First-principles data

compound, symmetry, case, theory, remark, result
Pd3Au2CoSn2, Pmm2, -, SevenNet-0 (machine-learned potential), not the ground state, minimum optical phonon frequency ω_min at the Γ point (imaginary modes negative) 15.46 cm-1
AuCuSnBi, P3m1, under biaxial strain of +1% in the (11-20) plane, DFT (PBE), -, minimum optical phonon frequency ω_min at the Γ point (imaginary modes negative) 66.20 cm-1
BN, P63/mmc, -, DFT-LDA, -, minimum optical phonon frequency ω_min at the Γ point (imaginary modes negative) 37.54 cm-1
Pb2ZrTiO6, P4mm, under biaxial strain of -2.4% in the (001) plane, r2SCAN+rVV10, -, minimum optical phonon frequency ω_min at the Γ point (imaginary modes negative) 43.94 cm-1
MgZnO2, R3m, -, DFT-LDA, -, minimum optical phonon frequency ω_min at the Γ point (imaginary modes negative) 75.80 cm-1; average electronic part of the relative permittivity 3.810; zero-frequency electronic refractive index (directional average) 1.952
Mg2HgSeTe2, I-4m2, -, PET-MAD-S 1.6 (machine-learned potential), -, minimum optical phonon frequency ω_min at the Γ point (imaginary modes negative) 29.76 cm-1
LiLaMo2O8, I-4, -, DFT (PBE), -, minimum optical phonon frequency ω_min at the Γ point (imaginary modes negative) -147.0 cm-1
zinc-blende CuCl, -, "+1.5% biaxial strain in (110), no Poisson relaxation", DFT (PBEsol), -, minimum optical phonon frequency ω_min at the Γ point (imaginary modes negative) 166.1 cm-1
ZrSi7C8, P3m1, -, DFT-LDA, -, minimum optical phonon frequency ω_min at the Γ point (imaginary modes negative) -51.12 cm-1
Cd2AsBr, P3m1, -, PBE+D3(BJ), -, minimum optical phonon frequency ω_min at the Γ point (imaginary modes negative) 27.37 cm-1
Al2SeS, P-6m2, under biaxial strain of -0.75% in the (0001) plane, PET-OMAD-S+D3(BJ) (machine-learned potential), -, minimum optical phonon frequency ω_min at the Γ point (imaginary modes negative) -89.87 cm-1
Mg5Se4Te, I-4m2, -, DFT (PBEsol), -, minimum optical phonon frequency ω_min at the Γ point (imaginary modes negative) 41.45 cm-1